Simulation summary

DFT-r2SCAN gives a (10$\bar{1}$7)-oriented surface of DyRbO$_2$ (R$\bar{3}$m) a surface energy of 0.7 J/m2.
r²SCAN, from the Fermi surface gives ZnPdY$_4$ (F$\bar{4}$3m) a mean plasma frequency of 1.51 eV.
Experimentally, P4S3 (orthorhombic, Pnma) has a formation enthalpy of -154.4 kJ/mol (298 K). r²SCAN+D4 gives P$_4$S$_3$ (Pnma) a formation energy of -0.1 eV/atom.
DFT-r2SCAN gives Zn$_2$GeSiN$_4$ (P2$_1$) a static dielectric constant of 10.
DFT-r2SCAN predicts that ordered In$_{1.5}$Al$_{0.5}$O$_3$ (R$\bar{3}$) has a volume of 12 Å³/atom.
DFT-r2SCAN gives PdCo$_7$ (Fm$\bar{3}$m) a formation energy of 0.1 eV/atom.
DFT-r2SCAN predicts that Zr$_7$Ca$_2$O$_{16}$ (R$\bar{3}$) has a shear modulus of 92 GPa and a Young's modulus of 237 GPa.
phonons alone in r²SCAN, at 300 K predicts that Y$_8$Ge$_5$As (I$\bar{4}$) has a mean free path of electrons at 300 K in r2SCAN, with any correction for spin-orbit coupling of 4.5 nm and a phonon-limited resistivity at 300 K in r2SCAN, with any correction for spin-orbit coupling of 224.98 μΩ cm.
r²SCAN+rVV10 predicts that AlCdSbTe (R3m) has a lattice thermal conductivity in its best direction at 300 K by the Boltzmann equation in r2SCAN of 9.11 W/(m K).
DFT-HSE06 gives thortveitite-type Sc$_2$Si$_2$O$_7$ an electronic permittivity of 3.16, a lowest optical vibration at Γ of 144 cm⁻¹ and a highest vibration at Γ, with the longitudinal shift of 1232 cm⁻¹.
DFT-r2SCAN gives W$_2$SnO$_8$ (P2/c) a volume of 12 Å³/atom.
DFT-r2SCAN gives a (11$\bar{2}$0)-oriented surface of Sr$_6$ScGaB$_6$O$_{18}$ (R$\bar{3}$) a surface energy of 1.0 J/m2.
anisotropic Eliashberg theory in r²SCAN predicts that Be$_3$Ti$_5$ (P4/mmm) has a superconducting temperature by anisotropic Eliashberg theory in r2SCAN, with any correction for spin-orbit coupling of 1.1 K.
r²SCAN+rVV10 gives VPaO$_5$ (C2/c) a bulk modulus of 39 GPa.
r²SCAN+U gives Fe$_4$O$_3$F$_5$ (Cmcm) a net magnetic moment of 0.1 μB/atom.
r²SCAN+rVV10 gives BeMgSe$_2$ (I$\bar{4}$2d) a net magnetic moment of 0.0 μB/atom.
DFT-r2SCAN predicts that Zr2PtAl3 (P63/mmc) has a volume of 17 Å³/atom.
DFT-r2SCAN gives Co$_{16}$Ta$_6$Ge$_7$ (Fm$\bar{3}$m) a bulk modulus of 221 GPa.
DFT-HSE06 gives Y$_2$TeSe$_2$ (Immm) a calculated band gap of 2.1 eV.
r²SCAN with the coupling to phonons predicts that RhMg$_2$Pr (Cmcm) has a Sommerfeld coefficient γ in r2SCAN, with any correction for spin-orbit coupling of 9.03 mJ/(mol K²).
r²SCAN+rVV10 predicts that AgZn2AlTe4 (I-42m) has a density of 5.52 g/cm³, an energy above competing phases of 5 meV/atom and a cohesive energy of 3.00 eV/atom.
DFT-r2SCAN predicts that Ga$_2$Mn (P4/mmm) has a ratio of the second-greatest to the greatest of the three principal plasma energies of 1, a share of sunlight that a flat surface absorbs of 52 %, a transmittance of daylight through a film 10 nm thick of 29 %, a plasmonic quality −ε1/ε2 at 633 nm of 0.00, a reflectance at 633 nm of 40 % and a contrast of the reflectance between polarisations at 633 nm of 1 points.
r²SCAN+rVV10 gives AuPO$_4$ (C2/c) a net magnetic moment of 0.0 μB/atom.
r²SCAN, from the optical spectrum predicts that Co$_2$U$_3$Si$_7$ (Cmmm) has a plasma energy of the free electrons of 1.65 eV.